* gaseous [VI4]2: r2SCAN-D4//PBE0-D3(BJ) (remark: a ground state's spin is unsure) ΔE(BS singlet − triplet) 2.4 kJ/mol
* conversion of adsorbed Al(CH3)3Cl and adsorbed Rh(PF3)2 into adsorbed Rh(CH3)(PF3)2 and adsorbed Al(CH3)2Cl on Al/Rh-terminated RhAl(110): RPBE//rev-vdW-DF2 (remark: a pose with a barely broken bond is lower; only an estimate, as no saddle converged; further bonds break past the saddle) barrier height from the separately adsorbed reactants 1.51 eV
* single N-for-O substitution in a low-density model of amorphous InGaZnO4 at 5.24 g/cm³, relative to half a molecule each of N2 and O2, electron chemical potential at the CBM, O site with original nearest neighbours Ga at 1.84, 1.84 Å and Zn at 2.04 Å: DD-PBE0 (remark: a learned potential made the glass; not checked against measurements, and a related check on crystals missed; one site in one model) defect formation energy, q = +1 6.15 eV, defect formation energy, q = -1 3.46 eV
* the aqueous cleavage of the Si-C bond of SiF3-CH3 (a cluster model of a low-k organosilicate) by HF, 6 further explicit waters, etchant at 1 mol/L, associative path: ωB97M-V/C-PCM//B3LYP-D4 (remark: this method missed its lab check) Gibbs free energy of activation ΔG‡ at 25 °C for the greatest climb from the reactants or any previously reached minimum 156.0 kJ/mol, lg(k/s⁻¹) per bond from Eyring theory at 25 °C and c(etchant) = 1 mol/L -14.5
* adsorbed Cl2 on bare Rh(111), coverage 1.01 per nm², reacted: split into 2 × Cl (on Rh), 1 Cl-Cl bond opened: RPBE (remark: the same calculation in r2SCAN+rVV10 missed its lab check) energy change on reactive adsorption of the gas-phase molecule (negative if exothermic) -3.39 eV
* zinc-blende SiGe in F-43m, interstitial H, an ordered alloy, charge +1, C3v symmetry: HSE06 at r2SCAN's lattice defect bond length d_H-Si from a single-k-point calculation in the 64-site supercell 1.556 angstrom
* BiAlO3 with the defect pyrochlore structure, at equilibrium lattice parameters: HSE06 on r2SCAN+rVV10 geometries (remark: not checked against measurements; the defect-pyrochlore cell's phonons weren't tested) relative energy (perovskite = 0) 335.1 meV per formula unit
* interstitial H in amorphous In-Ga-Zn oxide (In:Ga:Zn = 5:1:6), mean over 5 sites with 1 In + 1 Zn around the site: HSE06 (remark: a learned potential made the glass; probably too shallow; leaves out levels buried in the valence band) occupied Kohn–Sham level of H with respect to the conduction-band bottom at charge -1 -1.64 eV
* PbTe in Fm-3m, cleavage on the (100) plane, cut between atomic planes 3.27 Å apart, with Pb and Te outermost on both sides: r²SCAN decohesion stress at 1.4 Å opening without atomic relaxation 1.82 GPa, decohesion stress at 1.9 Å opening without atomic relaxation 0.97 GPa, decohesion stress at 2.6 Å opening without atomic relaxation 0.36 GPa, decohesion stress at 3.6 Å opening without atomic relaxation 0.09 GPa
* reaction PBr3⁺(g) → PBr2⁺(g) + Br(g): ωB97M-V//ωB97X-D3(BJ) (remark: not checked against measurements) 0 K dissociation energy 1.53 eV
* pristine (100) surface of TiN, reaction [C6H5N]H* + MoF6 → [C6H5N]MoF5* + HF at a full inhibitor layer of aniline (bound by aniline → C6H6N* + ½ H2; 4.5 per nm²), less one molecule per cell,, 1.78 nm² supercell: r2SCAN+rVV10 d(H–F) of the reacting pair at the TS 1.00 angstrom, d(Mo–N) of the reacting pair at the TS 2.04 angstrom, d(N–H) of the reacting pair at the TS 1.52 angstrom, d(Mo–F) of the reacting pair at the TS 2.47 angstrom
* α-cristobalite SiO2(101) with 4.9 single silanols per nm², band of the Si-O stretch of OH bonded to Si (mixed with the motion of the slab's own bonds; 2 modes per cell) at the reacting site after the step O-MoCl4* + H2O → O-MoCl3(OH)* + HCl (earlier: MoCl5 binds at O-H and loses Cl as HCl), 1.6 nm² cell: PBEsol (remark: the product may have lower forms) d_avg of the bonds involved in the stretching mode 1.641 angstrom
* gas-phase ion-pair process e + C2H2 → CH⁺ + CH⁻ + e, parent molecule: acetylene: CCSD(T)//ωB97X-D3(BJ) (remark: not checked against measurements) thermochemical threshold E_th(0 K) 19.17 eV
* MgO:Be (rock salt, 3 Be_Mg in 16 f.u.), most stable configuration found, fully relaxed, monoclinic Cm, pseudocubic a ≤ b ≤ c: r2SCAN+rVV10 (remark: this method missed its lab check) soft-mode frequency (E ∥ a) 385 cm-1, soft-mode frequency ω_s in the b direction 438 cm-1, c-axis soft-mode frequency 438 cm-1, Δε_soft/ε_ion along a 0.16, soft-mode fraction of the ionic dielectric constant along b 0.08, ratio of the soft-mode dielectric strength to the ionic permittivity along c 0.08
* the aqueous conversion of [TiO(C2H3O2)(OH)3(H2O)]²⁻ (octahedral, singlet, ligand bound by 1 carboxyl O) to [TiO(C2H3O2)(OH)3]²⁻ (square pyramidal, singlet, ligand bound by 1 carboxyl O), balanced by liquid water; ligand, in any protonation state: acetate: ωB97M-V/SMD//B3LYP-D4 with 12 explicit outer waters and a learned potential's vibrations (remark: not checked against measurements; unsure by about 10 kJ/mol) standard Gibbs energy change (ΔG°, 25 °C) 14.0 kJ/mol
* bare molybdenum(110) versus amorphous Ta2O5, OH coverage 4.7 nm⁻², initial uptake of MoO2Cl2 with no inhibitor, precursor partial pressure 10 Pa: transition-state theory on rev-vdW-DF2//r2SCAN+rVV10 (no better than guessing on published processes) (remark: this method missed its lab check on sticking probabilities; first steps on ideal surfaces, not a film's selectivity; one patch of a glass that a learned potential made; the slab has a lower form; this approach missed its lab check on selectivity; uptake on Mo(110) may be too high; uptake on Ta2O5 may be too high) log10 of the uptake rate ratio of Mo(110) to Ta2O5 at 250 °C 0.0, log10 of the uptake rate ratio of Mo(110) to Ta2O5 at 400 °C 0.0, log10 of the uptake rate ratio of Mo(110) to Ta2O5 at 550 °C 0.3